| Crystal | Method | Remark | Vacancy-mediated migration barrier of substitutional Si on Ru sites along [1-100], as an Si–vacancy pair [eV] | Vacancy-mediated migration barrier of substitutional Si on Ru sites along [11-2-3], as an Si–vacancy pair [eV] | Em of the Si interstitial/interstitialcy along [1-100] [eV] | Em of the Si interstitial/interstitialcy along [11-2-3] [eV] |
|---|---|---|---|---|---|---|
| Si diffusion along the (11-22)[1-100] symmetric tilt grain boundary in hcp Ru | r²SCAN | this method missed its lab check | 1.75 | 1.54 | 3.13 | 2.80 |